DFT results

Crystal	Symmetry	System	Method	Remark	Result	experiment
In<sub>2</sub>MnFeO<sub>6</sub>	P-6m2, No. 187	neutral interstitial O, 30-atom cell	DFT (PBE)	not the ground state	net spin moment of the cell 22.29 μB; largest spin moment on one atom 3.099 μB	-
Hg<sub>2</sub>SeTe	R3m, No. 160	Cu substituting for Hg (next to 1 Se and 3 Te), 1 in 14	r2SCAN meta-GGA	-	lattice constant a 4.469 Å; lattice constant c 21.96 Å; mean distance from the doped site to its 4 nearest neighbours 2.506 Å; change in volume per atom -2.870 %	-
rutile MgF2	P42/mnm	-	r2SCAN+D4	-	static dielectric constant 5	static permittivity 5.1 (ceramic, hot-pressed)
Zr2SSe2Te	Pm	sheet, 1 layer	PBE+D3(BJ)	-	mean distance to the nearest neighbour 2.653 Å; height between the outermost atoms 3.520 Å; lattice constant a 3.754 Å; lattice constant b 6.512 Å	-
K<sub>2</sub>BaSnO<sub>4</sub>	P-1, No. 2	-	MACE-MPA-0 (machine-learned potential)	-	volume 18 Å³/atom	-
WMoN<sub>2</sub>(11-20)	P6<sub>3</sub>/mmc, No. 194	5.7 Å film	PET-OMat-S (machine-learned potential)	-	surface energy 2.0 J/m2	-
IrCoSi<sub>2</sub>(0 0 1)	P2<sub>1</sub>, No. 4	9.2 Å film	DFT (PBE)	-	mean distance to the nearest neighbour 2.358 Å; distance between the film's outermost nuclei 7.571 Å; shortest distance between two atoms 2.299 Å	-
D019 WCo3	P63/mmc	neutral W vacancy, 24-atom cell, W-rich	MACE-MPA-0 (machine-learned potential)	-	formation energy 3.3 eV	-
WMo<sub>3</sub>SeTe<sub>7</sub>	P3m1, No. 156	P substituting for Te (site 5 of 7), 1 in 28	r2SCAN+rVV10	-	substitution energy 0.3 eV	-
WMoSi<sub>4</sub>(1 0 0)	C2/m, No. 12	7.8 Å film	DFT (PBE)	-	work function 4.4 eV	-
monoclinic Zn4SSeTe2	Cm	(010) facet, 8.3 Å film	DFT (PBE)	-	surface energy 0.2 J/m2	-
B1 LaAs(0 0 1)	-	12.2 Å film	r2SCAN meta-GGA	-	surface energy 0.6 J/m2	-